Crystal; Space group; Case; Functional; ΔE_hydrolysis (to CH4) [eV per H₂O]
Sc8C3OS4; R-3m; anion: C; r²SCAN; -3.18